| Formula | Space group | Theory | r2SCAN rms vibrational amplitude of Sn per Cartesian direction at 298 K [Å] |
|---|---|---|---|
| Cu2CdSnTe4 | I-42m | r²SCAN, harmonic | 0.1099 |
| Mg3Sn | P63/mmc | r²SCAN, harmonic | 0.1164 |